Simulation summary

When Te interstitial within a freestanding 2H-WTe2 monolayer is calculated with r2SCAN+rVV10 (remark: an unsure charge correction; such values missed their lab check), the transition level above valence band (-1/-2) is 1.72 eV, the transition level below conduction band (-1/-2) is -0.54 eV and the transition level relative to the vacuum level (-1/-2) is -3.16 eV.
When the reaction H* + H* → H2(g) (recombinative desorption) at the two atoms of one dimer (Ge-H and Ge-H) on H-covered Si0.75Ge0.25(001)-2×1, strained to the lattice of Si (−1.0%) (2.36 nm² cell) is calculated with r2SCAN+rVV10 (remark: not checked against measurements; one random arrangement of the alloy), the reaction energy (to the separated products) is 1.49 eV, the reaction energy (to the adsorbed products, before desorption) is 1.44 eV and the desorption energy of the gaseous product is 0.06 eV.